Calculated properties

| crystal | space group | case | method | result |
|---|---|---|---|---|
| Cd3ZnBe2S6 | I-42d | Na on Cd's site | r²SCAN+rVV10, against HSE06's band edges | acceptor transition level of the dopant relative to the valence-band maximum 0.48 eV; min(E$_{T}$ − E$_{V}$, E$_{C}$ − E$_{T}$) for the deepest defect level 0.48 eV |
| Sr2SnO | Cmcm | - | HSEsol | calculated energy band gap 0.0 eV |
| Al$_{2}$MgO$_{4}$ | Imma | - | r2SCAN | calculated energy band gap 5.7 eV |
| AlIrZr | P$\bar{6}$2m | - | HSE06 | volume per atom 17 Å3/atom |
| Hf$_{3}$ZnC$_{2}$Bi | P2/m | - | r2SCAN | formation enthalpy -0.7 eV/atom |
| WAs2O7 | P21/c | - | r2SCAN | compression modulus 104 GPa |
| In$_{4}$Mg$_{19}$Ba$_{6}$ | P1 | - | r2SCAN | maximum magnetic moment on an individual atom 0.03 μ_B; spontaneous magnetization 0.01 T; absolute spin polarisation at the Fermi level 1 % |
| KB3SeO7 | P21/c | - | HSE06 | calculated minimum direct band gap 6.17 eV; calculated band gap including spin-orbit coupling 6.16 eV; density 2.33 g/cc; energy relative to the most stable decomposition products -10 meV atom⁻¹ |
| ScVO4 | Pnma | (110) surface | r²SCAN+rVV10 | ionization potential (semilocal DFT) 8.11 eV; electron affinity (semilocal DFT) 4.50 eV |
| InSi$_{2}$N$_{3}$ | Cmc2$_{1}$ | - | r2SCAN | formation enthalpy -0.7 eV/atom |
| AlZnHgCuTe$_{4}$ | I$\bar{4}$ | (101) slab | r²SCAN+rVV10 | surface formation energy 0.5 J/m² |
| Sn$_{15}$Ti$_{8}$TeO$_{48}$ | Cmm2 | - | HSE06 | calculated band gap including spin-orbit coupling 2.39 eV |